Formula; System; Functional; Remark; ²⁷Al isotropic hyperfine coupling constant [MHz]; Axial part b of the aluminum-27 hyperfine interaction (A∥ = A_iso + 2b) [MHz]
w-aluminum nitride; (Be_Al + Ti_Al) complex, charge +1, spin 1/2, about Cs symmetry, nucleus: Al with 4 N at 1.87 to 1.89 Å, 1.89 Å from the atom with the most spin; r2SCAN on HSE06 geometries; the isotropic part lacks core polarization; -27.7; 0.85